DFT results

Q: What does MACE-MPA-0 (machine-learned potential) give for O10 Os3 P2 Ru1 (C2/m)?
A: The highest zone-centre vibration of the computed cell is 923.7 cm⁻¹ and the energy of mixing from Os2PO5 and Ru2PO5 in the I41/amd structure is -4.288 meV/atom.